First-principles data

formula	system	functional	remark	ω_max(Γ) [1/cm]
defect chalcopyrite Ga₂HgSe₄	[001] axis strained uniaxially by -1.5%	PBEsol	without LO-TO splitting	254